Calculated properties

At the r2SCAN+U level, Y₂VO₅ (space group C2/c) shows a ΔEf of -3.4 eV per atom.
At the r2SCAN meta-GGA level, Fe2Ga3N5 (space group Imm2) shows a ΔEf of -0.4 eV per atom.
According to r2SCAN+rVV10, AgScTeSe (space group P3m1) has a ΔEf of -1.1 eV per atom.
At the r2SCAN+U level, Cu₂NiGeO₄ (space group P2/m) shows a ΔEf of -1.3 eV per atom.